Computed values

4H-SiC(11-20) with an adlayer of H, neutral P atom on C's site, cell area 1.07 nm²; rev-vdW-DF2//r2SCAN+rVV10 (remark: r2SCAN+rVV10 missed its lab check); segregation energy from the fifth atomic layer to the top atomic layer (negative if favourable): -1.09 eV; segregation energy from the fifth atomic layer to the second atomic layer (negative if favourable): -0.36 eV; segregation energy from the fifth atomic layer to the third atomic layer (negative if favourable): -0.04 eV; segregation energy from the fifth atomic layer to the fourth atomic layer (negative if favourable): -0.02 eV; segregation energy from the fifth atomic layer to the top atomic layer, with that site's H gone to the gas as ½ H2 (negative if favourable): -2.58 eV